First-principles data

- non-polar orthorhombic (Pbcn) HfO2 with La on 3.12% of the cation sites and H on 1.56% of the anion sites, stress-free, one quasi-random Hf31LaO63H cell: PBEsol (remark: not checked against measurements) energy relative to the polar Pca21 phase 64.8 meV per formula unit
- otherwise H-terminated Si(110), band of the As-H stretch of AsH2 bonded to Ge (one mode per cell) at the reacting site after the step AsH3(g) → AsH2* + H* (at two bonded surface atoms (bare Ge and bare Ge)), cell area 1.3 nm²: rev-vdW-DF2 (remark: not checked against measurements; the product may have lower forms) infrared intensity (per cell, field normal to the surface) 0.0 km/mol